Computed values

## RhTa4 in I4/m, No. 87, +1.5% isotropic strain within the (001) plane
r2SCAN results
a-axis lattice constant: 7.290 Å
unit-cell parameter c: 3.268 Å
volumetric mass density: 15.81 g/cm3
mean NN distance: 2.812 Å
shortest Ta–neighbor distance in the first coordination shell: 2.812 Å
distance from Ta to its farthest first-shell neighbor: 2.840 Å

## rocksalt RbF
vdW-DF-C09 results
average electron effective mass: 0.46 m_0

## CaLaSe2 in P4/mmm, -1.5% biaxial strain in the (001) plane
HSE06 results
theoretical band-gap energy: 0.00 eV

## ZrInSn in Cmcm
r2SCAN results
DOS near EF (about ±0.2 eV): 0.480 states/eV per atom